DFT results

* Ti3N2 (0001) surface (R-3c, #167), 4.8 Å thin film: DFT (PBEsol) near-Fermi-level density of states (DOS, window half-width ≈ 0.2 eV) 1.098 states/eV per atom
* ScSi2NbTe8 (Cm, #8): HSE06 hybrid DFT calculated HOMO-LUMO gap 0.034 eV
* GeSi3C3Sn (11-20) surface (P3m1, #156), 5.1 Å thin film: r2SCAN meta-GGA vacuum work function 5.1 eV
* InAlNSb (R3m, #160), neutral Al_Sb defect, supercell of 28 atoms: DFT (PBEsol) (remark: doubtful) near-Fermi-level density of states (DOS, window half-width ≈ 0.4 eV) 0.211 states/eV per atom